First-principles data

amorphous SiO2 with 1.4 free OH per nm², etch step (*O)3Si(OH) + HF(g) + NH3(g) → (*O)2SiF(OH) + *OH + NH3(g) (HF breaking the Si-O back bond, with NH3 as the proton's relay), at the Si that starts bonded to O at 1.62, O at 1.63, O at 1.65 and O at 1.66 Å, whose 1.66 Å bond breaks, 1.45 nm² cell by RPBE//r2SCAN+rVV10 (remark: r2SCAN+rVV10 missed its lab check on barriers; a higher saddle may lie on the way; one patch of a glass that a learned potential made; one site of one small amorphous model; the saddle covers only a later part of the step; the saddle covers only part of the step; the saddle may be that of another motion; the surface is metastable, as it has a lower form) -> reverse barrier (from the adsorbed products) 1.35 eV